Calculated properties

Within r2SCAN+rVV10, the monoclinic AuIn4(100) surface [#12] (12.3 Å thin film) (remark: doubtful: it includes the strain energy of another functional's geometry) is found to have an E_surf of 0.63 J m⁻².
Within r2SCAN meta-GGA, Sb substituting for Si in Si2N2O [Cmc21] (1 in 12) (remark: doubtful) is found to have an energy of substitution of 6.47 eV.